| crystal | symmetry | functional | result |
|---|---|---|---|
| Hg4ZnSeTe4 | R3m | SevenNet-l3i5 (machine-learned potential) | Voigt–Reuss–Hill shear modulus 12.80 GPa; VRH-averaged elastic modulus E 34.38 GPa; elastic tensor component C11 58.12 GPa; elastic tensor component C12 27.62 GPa; elastic tensor component C13 23.26 GPa; elastic tensor component C33 62.82 GPa |
| Al2 Ba3 In4 | C2/m, #12 | PET-OMAD-S (machine-learned potential) | lowest ω_opt(Γ) (< 0 if imaginary) 30.00 cm^-1 |